Calculated properties

Cl2 N2 Pb2 Si1 in C2/m by HSE06@PBE => calculated band gap Eg 3.0 eV
AgSbCl4 in C2/m, +3% biaxial strain in the (100) plane by PBE+D3(BJ) => a 11.48 Å, lattice constant b 4.061 Å, unit-cell parameter c 7.200 Å, density 3.731 g/cc, average distance from each atom to its closest neighbor 2.683 Å, shortest Cl–X distance (X in the first shell) 2.645 Å
In1 Mo4 S8 in F-43m by MACE-MPA-0 (machine-learned potential) => arithmetic mean of the Voigt and Reuss shear moduli 43.99 GPa, polycrystalline Young's modulus (Hill) 114.4 GPa, single-crystal elastic constant C11 145.1 GPa, single-crystal elastic constant C12 70.30 GPa, single-crystal elastic constant C44 49.05 GPa, Poisson's ratio (Voigt–Reuss–Hill average) 0.300
Nb1 S6 Sb1 Sr1 in P312, -1.5% uniaxial strain along [0001] by r2SCAN+rVV10+SOC => calculated band gap Eg 0.0 eV
ZrSiC2 in P63mc by revPBE => CBM effective mass 0.48 m_0
rutile-type ruthenium oxide by DFT (PBE) => density of states within about 0.2 eV of the Fermi energy 0.606 states/eV per atom
Fe2 Mn1 Ni2 Pt3 in Pmmm by DFT (PBEsol) => total magnetic moment per atom 1.5 μB/atom
Ga1 In1 S3 in Cm, on the lattice of InGaSe3 by DFT-LDA (remark: doubtful: the gap is so narrow that the bands may be inverted) => CBM effective mass 0.24 m_0
In3GaSbBi3 in Pmm2, +1% uniaxial strain along [100] by r2SCAN meta-GGA => density of states within about 0.2 eV of the Fermi energy 0.301 states/eV per atom
RuNiGe2 in Pmc21, -1.2% biaxial strain in the (001) plane by r2SCAN meta-GGA => density of states within about 0.2 eV of the Fermi energy 0.253 states/eV per atom, strain energy per atom 3.758 meV/atom, average of the two in-plane principal stresses (tension taken as positive) -3.370 GPa
Cd1 Mg1 S1 Te1 in R3m, +2% biaxial strain in the (10-10) plane by DFT (PBE) => a 4.313 Å, unit-cell parameter c 22.00 Å, density 4.091 g/cc, average distance from each atom to its closest neighbor 2.635 Å, shortest S–X distance (X in the first shell) 2.571 Å, maximum first-shell S–neighbour separation r_max 2.604 Å
Au1 Cu1 Ga2 O4 in P-6m2 by DFT (PBEsol) (remark: doubtful: the gap is so narrow that the bands may be inverted) => hole eff. mass (directional harmonic avg.) 0.415 m_0